At the HSE06 + SOC level, the Al0.5Ga0.5As–GaAs heterointerface (substrate: GaAs0.875Sb0.125(001)) shows a conduction band offset of the second layer with respect to the first layer of -0.414 eV, a valence band offset of the first layer with respect to the second layer of -0.303 eV, a computed bandgap of the first layer of 1.881 eV and a computed bandgap of the second layer of 1.164 eV. When the interface of GaAs with Al0.5Ga0.5As is measured, the valence band offset is 0.21 eV (in size, optical).
According to HSE06 + SOC, the In0.0625Al0.4375Ga0.5As–Al0.5625Ga0.4375As0.75P0.25 heterointerface (substrate: GaAs(001)) has a conduction band offset of the second layer with respect to the first layer of -0.122 eV, a valence band offset of the first layer with respect to the second layer of 0.179 eV, a computed bandgap of the first layer of 1.848 eV and a computed bandgap of the second layer of 1.905 eV.
According to HSE06 + SOC, Al0.625Ga0.375As0.875Sb0.125/GaAs on GaAs(001) has a conduction band offset of the second layer with respect to the first layer of -0.255 eV, a valence band offset of the first layer with respect to the second layer of -0.054 eV, a computed bandgap of the first layer of 1.613 eV and a computed bandgap of the second layer of 1.304 eV.
According to HSE06 + SOC, the Al0.0625Ga0.9375Sb–Al0.1875Ga0.8125Sb heterointerface (substrate: InAs(001)) has a conduction band offset of the second layer with respect to the first layer of 0.106 eV, a valence band offset of the first layer with respect to the second layer of 0.053 eV, a computed bandgap of the first layer of 0.652 eV and a computed bandgap of the second layer of 0.810 eV.
According to HSE06 + SOC, the Si0.5625Ge0.4375–Si heterointerface (substrate: Si0.75Ge0.25(110)) has a conduction band offset of the second layer with respect to the first layer of -0.205 eV, a valence band offset of the first layer with respect to the second layer of 0.347 eV, a computed bandgap of the first layer of 0.911 eV and a computed bandgap of the second layer of 1.052 eV.
At the a dielectric-dependent hybrid + SOC level, the KTa0.25Nb0.75O3–PbSnO3 heterointerface (substrate: PbSnO3(001)) (remark: this method failed a lab check: barrier for electrons) shows a conduction band offset of the second layer with respect to the first layer of 0.463 eV.
According to HSE06 + SOC, the Si0.8125Ge0.1875–Si0.5625Ge0.4375 heterointerface (substrate: Si(110)) has a conduction band offset of the second layer with respect to the first layer of 0.060 eV, a valence band offset of the first layer with respect to the second layer of -0.264 eV, a computed bandgap of the first layer of 0.955 eV and a computed bandgap of the second layer of 0.752 eV.
At the HSE06 + SOC level, the GaN–In0.125Al0.1875Ga0.6875N heterointerface (substrate: GaN(10−10)) shows a conduction band offset of the second layer with respect to the first layer of -0.127 eV, a computed bandgap of the first layer of 3.222 eV and a computed bandgap of the second layer of 3.024 eV.